Computed values

crystal & system & method & remark & (+1/0) charge transition level above the a-InGaZn₄O₇ VBM [eV] \\
\hline
O_i near the a-Al₂O₃/a-InGaZn₄O₇ interface & a-InGaZn₄O₇ side, 5.7 Å from interface 1, nearest neighbors 1 Ga and 2 Zn (q = +1), 3 Ga (q = -2) & r2SCAN & one site in one model; the glass itself may hold the carrier; the defect moves or rebonds away from this site; the same calculation in HSE06 missed its lab check & 0.16 \\